{"compound": "NH3 adsorbate on a hydroxylated α-Al2O3(0001) surface with a bridging OH coverage of 15.3 per nm²", "system": "undissociated, 0.73 molecules/nm²", "method": "rev-vdW-DF2//r2SCAN+rVV10", "remark": "not checked against measurements", "adsorption energy (negative if bound) [eV]": -0.51}